Simulation summary

Formula & System & Functional & Remark & Mean Co–O bond distance [Å] & Closest intermolecular O···H contact [Å] & Closest intermolecular F···H contact [Å] & Closest intermolecular C···H contact [Å] & Closest intermolecular Co···O contact [Å] \\
\hline
solid Co(hfac)2(H2O)2 & crystalline molecular solid, C2/c symmetry, primitive-cell Z = 2 & rev-vdW-DF2 & the crystal has an imaginary mode & 2.051 & 1.76 & 2.32 & 2.69 & 3.66 \\